Computed values

Crystal & Space group & Case & Theory & Remark & Result \\
\hline
intermetallic Os₂Al₃ & No. 139 & osmium atoms randomly occupying aluminum lattice sites, 10% of Al sites or 6.0 defects per 100 total sites, initial magnetic moments parallel & DFT (PBEsol) & - & mean absolute value of the on-site magnetic moments m_i 0.02 μB; maximum absolute atomic magnetic moment 1.12 μB \\
amorphous Co65Al35 & - & melt-quenched, begun with parallel moments & r²SCAN on PBEsol geometries & one sample is partly crystalline; this functional tends to overestimate metals' moments; a learned potential made the glass & mean size of an atom's magnetic moment 0.96 μB; largest size of an atom's magnetic moment 1.88 μB \\
CoAl & Pm-3m & randomly placed Co atoms on Al sites, 11.8 per 100 lattice sites, or 24% of the Al sites, begun with parallel moments & r²SCAN on PBEsol geometries & this functional tends to overestimate metals' moments & mean absolute value of the on-site magnetic moments m_i 0.72 μB; maximum absolute atomic magnetic moment 2.17 μB \\
Co & No. 194 & C atoms randomly occupying interstitial sites, 12.0 defects per 100 lattice sites, initialized ferromagnetically & DFT (PBEsol) & - & mean absolute value of the on-site magnetic moments m_i 1.22 μB; maximum absolute atomic magnetic moment 1.76 μB \\